## Ga3Al2P4Sb(010) slab (space group Cm, monoclinic), thickness t = 7.9 Å
HSE06 hybrid DFT results
calculated lowest direct band-gap energy E_dir: 1.998 eV

## Mo3S2Se3Te (space group Cm)
HISS results
calculated lowest direct band-gap energy E_dir: 1.895 eV
harmonic mean of the directional hole effective masses: 0.808 m_0

## BaHOBr(010) slab (space group Pnma, orthorhombic), thickness t = 10.8 Å
r2SCAN meta-GGA results
calculated lowest direct band-gap energy E_dir: 4.888 eV

## LiH2N (space group C2/c)
GLLB-SC results
calculated lowest direct band-gap energy E_dir: 5.562 eV

## In2GeTe(110) slab (space group I-42d, tetragonal), thickness t = 4.5 Å
r2SCAN meta-GGA results
calculated lowest direct band-gap energy E_dir: 1.580 eV

## Tl2ZnF4(001) slab (space group I4/mmm, tetragonal), thickness t = 13.8 Å
HISS results
calculated lowest direct band-gap energy E_dir: 5.507 eV

## ordered In0.5Ga0.5Se (space group Pmm2, orthorhombic), sheet, number of layers: 1
DFT-LDA results
calculated lowest direct band-gap energy E_dir: 1.603 eV

## HfTe, (11-20) film, thickness ≈ 7 Å, Se substituted for the outermost Te
rMS-RPBEl results
remark: doubtful: the gap is so narrow that the bands may be crossed or inverted
calculated lowest direct band-gap energy E_dir: 0.254 eV

## Ca3STe2(11-20) slab (space group P-3m1, trigonal), thickness t = 6.4 Å
HSE06 hybrid DFT results
calculated lowest direct band-gap energy E_dir: 1.872 eV

## YAgAl4Ge2(11-20) slab (space group R-3m, rhombohedral), thickness t = 6.3 Å
HSE06 hybrid DFT results
remark: doubtful
calculated lowest direct band-gap energy E_dir: 0.265 eV

## Mg2C(110) slab (space group Fm-3m, cubic), thickness t = 15.3 Å
HISS results
calculated lowest direct band-gap energy E_dir: 1.628 eV

## RbScGeBr6 (space group P312, trigonal)
DFT (PBEsol) results
calculated lowest direct band-gap energy E_dir: 2.735 eV